Calculations on alpha-MoB2 [P6/mmm] (-1.5% biaxial strain in the (11-20) plane) with r2SCAN meta-GGA yield a calculated bandgap of 0.00 eV. Experimentally, unstrained MoB2 (hexagonal, P6/mmm) has a band gap of 0 eV (metallic, no gap).

Calculations on N2 W1 Zn1 [P6₃mc, #186] (10 GPa) with r2SCAN meta-GGA yield a volume of 10.3 Å^3/atom.

Calculations on C₄H₄N₆O₅ [P2₁/c, #14] with HSE06+D3 (remark: doubtful) yield a reciprocal of the direction-averaged inverse hole effective mass of 4.028 m_e.

With HSE06 hybrid DFT, we obtain for Ti2Mo3 [R-3m] a calculated bandgap of 0.00 eV.